DFT results

DFT-r2SCAN predicts that BaCaHf2O6 (Pmm2, orthorhombic) has a formation energy of -3.68 eV/atom.